DFT results

[MACE-MPA-0 (machine-learned potential)] Ag7Ni3 (C2/m): bulk modulus = 100 GPa
[SevenNet-0 (machine-learned potential)] Sn2GePb (I-42d): bulk modulus = 33 GPa